Calculated properties

A two-dimensional structure of SnSSe (+0.75% uniaxial strain in its plane, at right angles to a shortest lattice vector) was studied in CHGNet 0.3.0 (machine-learned potential), where its E_strained − E_unstrained equals 0.118 meV per atom and its uniaxial stress as force per unit width (positive for tension) equals 0.118 N/m.

Within DFT (PBE), calcite-type sodium nitrate (-1% uniaxial strain along [11-20]) is found to have an E_strained − E_unstrained of 0.152 meV per atom and a uniaxial tensile stress (negative in compression) of -0.369 GPa.

Within DFT (PBE), NaLi2F3 (space group I4/mmm) (+1% uniaxial strain along [001]) is found to have an E_strained − E_unstrained of 0.152 meV per atom and a uniaxial tensile stress (negative in compression) of 0.831 GPa.

Within DFT-LDA, TiSiO4 (space group Cmmm) (-1.5% biaxial strain in the (001) plane) is found to have an E_strained − E_unstrained of 6.781 meV per atom and an average in-plane normal stress (+ tensile, − compressive) of -7.920 GPa.

manganese(II) telluride (MnTe) (space group P6₃/mmc, hexagonal) (-0.5% biaxial strain in the (0001) plane) was studied in CHGNet 0.3.0 (machine-learned potential), where its E_strained − E_unstrained equals 0.274 meV per atom and its average in-plane normal stress (+ tensile, − compressive) equals -0.382 GPa.

Ga2AsSb (space group P3m1) (+2% biaxial strain in the (0001) plane) was studied in rSCAN (remark: doubtful: it includes the strain energy of another functional's geometry), where its E_strained − E_unstrained equals 20.76 meV per atom.

Within DFT (r2SCAN), wurtzite zinc(II) oxide (+5.4% shear strain between [0001] and [11-20]) (remark: doubtful: it includes the strain energy of another functional's geometry) is found to have an E_strained − E_unstrained of 4.429 meV per atom.

β-tin(IV) nitride (space group P6₃/m, hexagonal) (+2% biaxial strain in the (11-20) plane, other dimensions held) was studied in DFT-LDA, where its E_strained − E_unstrained equals 11.76 meV per atom and its average in-plane normal stress (+ tensile, − compressive) equals 5.723 GPa.

Within DFT (PBEsol), GaInAsSb (space group Pmm2, orthorhombic) (-1.2% biaxial strain in the (100) plane) is found to have an E_strained − E_unstrained of 2.839 meV per atom and an average in-plane normal stress (+ tensile, − compressive) of -1.340 GPa.

Within MACE-MPA-0 (machine-learned potential), AlCoMnNb (space group F-43m, cubic) (-1% biaxial strain in the (001) plane) is found to have an E_strained − E_unstrained of 2.347 meV per atom and an average in-plane normal stress (+ tensile, − compressive) of -2.837 GPa.

A two-dimensional structure of Mo₃WS₈ (+1.5% uniaxial strain along a shortest lattice vector) was studied in Stillinger-Weber (force field), where its E_strained − E_unstrained equals 2.006 meV per atom and its uniaxial stress as force per unit width (positive for tension) equals 1.504 N/m.

Co₄NbTa (space group R-3m, rhombohedral) (+3% biaxial strain in the (0001) plane) was studied in MACE-MPA-0 (machine-learned potential), where its E_strained − E_unstrained equals 22.62 meV per atom and its average in-plane normal stress (+ tensile, − compressive) equals 9.214 GPa.

cadmium selenite (CdSeO₃) (space group Pnma, orthorhombic) (+2.25% shear strain between [010] and [100]) was studied in DFT (PBE), where its E_strained − E_unstrained equals 0.383 meV per atom and its shear stress equals 0.380 GPa.

Within PET-MAD-S 1.6 (machine-learned potential), Ti3NiSi4 (space group Pm) (+1.5% biaxial strain in the (001) plane) is found to have an E_strained − E_unstrained of 4.119 meV per atom and an average in-plane normal stress (+ tensile, − compressive) of 2.902 GPa.

L10 FeNi (space group P4/mmm, tetragonal) (-0.75% uniaxial strain along [001]) was studied in EAM (force field), where its E_strained − E_unstrained equals 0.190 meV per atom and its uniaxial tensile stress (negative in compression) equals -0.765 GPa.

silicon dioxide (SiO₂) (space group C222₁, orthorhombic) (-4.5% biaxial strain in the (100) plane) was studied in Vashishta (force field), where its E_strained − E_unstrained equals 13.75 meV per atom and its average in-plane normal stress (+ tensile, − compressive) equals -3.645 GPa.

Within DFT (PBE), a two-dimensional structure of molybdenum diselenide (MoSe₂) (+2.4% uniaxial strain in its plane, at right angles to a shortest lattice vector) is found to have an E_strained − E_unstrained of 5.452 meV per atom and a uniaxial stress as force per unit width (positive for tension) of 2.320 N/m.

NiCo₄Fe₅ (space group R-3m, rhombohedral) (+2.25% biaxial strain in the (0001) plane) was studied in EAM (force field), where its E_strained − E_unstrained equals 13.04 meV per atom and its average in-plane normal stress (+ tensile, − compressive) equals 7.842 GPa.

hcp titanium (+1% uniaxial strain along [1-100]) was studied in MEAM (force field), where its E_strained − E_unstrained equals 0.662 meV per atom and its uniaxial tensile stress (negative in compression) equals 1.199 GPa.

Within MACE-MPA-0 (machine-learned potential), Ti₂CaSrO₆ (space group I-42m, tetragonal) (-2.4% biaxial strain in the (001) plane) is found to have an E_strained − E_unstrained of 13.07 meV per atom and an average in-plane normal stress (+ tensile, − compressive) of -7.537 GPa.

ZnLi₆O₄ (space group P4₂/nmc, tetragonal) (+1.5% biaxial strain in the (001) plane, other dimensions held) was studied in rigid-ion Morse (force field), where its E_strained − E_unstrained equals 3.258 meV per atom and its average in-plane normal stress (+ tensile, − compressive) equals 3.724 GPa.

Within DFT (r2SCAN), Sn₂ZnCdO₆ (space group R3, rhombohedral) (-1.5% uniaxial strain along [11-20], other dimensions held) (remark: doubtful) is found to have an E_strained − E_unstrained of 2.774 meV per atom.

Within vdW-DF-C09, TiZrS₃Se (space group P3m1, trigonal) (+5.4% shear strain between [1-100] and [0001]) is found to have an E_strained − E_unstrained of 3.801 meV per atom and a shear stress of 1.147 GPa.

Within MACE-MPA-0 (machine-learned potential), a two-dimensional structure of SnZrS₄ (-0.5% biaxial strain in its plane) is found to have an E_strained − E_unstrained of 0.567 meV per atom and a mean normal membrane stress (tension positive) of -0.463 N/m.

Within PET-OMAD-S+D3(BJ) (machine-learned potential), ZnRu₂Sr₆O₁₂ (space group C2/m, monoclinic) (-2.4% biaxial strain in the (001) plane) is found to have an E_strained − E_unstrained of 12.77 meV per atom and an average in-plane normal stress (+ tensile, − compressive) of -6.898 GPa.

Within DFT (PBE), Ge₂ZrTiO₆ (space group R3m, rhombohedral) (-1.2% uniaxial strain along [0001]) is found to have an E_strained − E_unstrained of 0.751 meV per atom and a uniaxial tensile stress (negative in compression) of -1.234 GPa.

BiLiS₂ (space group P4/mmm, tetragonal) (+2.25% biaxial strain in the (001) plane, other dimensions held) was studied in DFT (PBE), where its E_strained − E_unstrained equals 8.763 meV per atom and its average in-plane normal stress (+ tensile, − compressive) equals 2.793 GPa.

cesium silver antimony chloride double perovskite (+3% biaxial strain in the (001) plane, other dimensions held) was studied in DFT (PBEsol), where its E_strained − E_unstrained equals 9.336 meV per atom and its average in-plane normal stress (+ tensile, − compressive) equals 1.601 GPa.

Cu₂Ca₃O₄Cl₂ (space group I4/mmm, tetragonal) (-1% biaxial strain in the (001) plane) was studied in DFT (PBEsol), where its E_strained − E_unstrained equals 2.677 meV per atom and its average in-plane normal stress (+ tensile, − compressive) equals -3.166 GPa.

Within DFT (PBEsol), a sheet of GeSb2SeTe3 (+4% biaxial strain in its plane) is found to have an E_strained − E_unstrained of 22.33 meV per atom and a mean normal membrane stress (tension positive) of 3.938 N/m.

Within PET-OMAD-S (machine-learned potential), AlInO₃ (space group P6₃/mmc, hexagonal) (+1% biaxial strain in the (10-10) plane) is found to have an E_strained − E_unstrained of 2.040 meV per atom and an average in-plane normal stress (+ tensile, − compressive) of 2.945 GPa.

Within DFT (PBE), Ni₄GeSi₃ (space group Pm, monoclinic) (-1.2% biaxial strain in the (010) plane) (remark: doubtful) is found to have an E_strained − E_unstrained of 1.661 meV per atom.